DFT results

zincblende SiGe [F4̄3m, No. 216], (110) face, 3.9 Å film, hydrogen-capped | PBE (remark: doubtful: it includes the strain energy of another functional's geometry) | E_surf with the bulk solid and H₂ molecules as reference states 0.210 J m-2
2H-SiC [P63mc], (10-10) surface, 16.0 Å film, hydrogen-capped | PET-OMat-S (machine-learned potential) | E_surf with the bulk solid and H₂ molecules as reference states -0.148 J m-2
SnSiGe₂ [R3m, No. 160], (112̄0) face, 8.2 Å film, hydrogen-capped | MACE-MPA-0 (machine-learned potential) | E_surf with the bulk solid and H₂ molecules as reference states 0.202 J m-2
R8 elemental silicon [R3̄, No. 148], (101̄0) face, 8.9 Å film, hydrogen-capped | PET-OMat-S (machine-learned potential) | E_surf with the bulk solid and H₂ molecules as reference states 0.013 J m-2
hexagonal diamond (carbon), (101̄0) face, 4.4 Å film, hydrogen-capped | vdW-DF (remark: doubtful: it includes the strain energy of another functional's geometry) | E_surf with the bulk solid and H₂ molecules as reference states -0.422 J m-2
4H-germanium, (0001) face, 13.4 Å film, hydrogen-capped | PET-OMat-S (machine-learned potential) | E_surf with the bulk solid and H₂ molecules as reference states 0.220 J m-2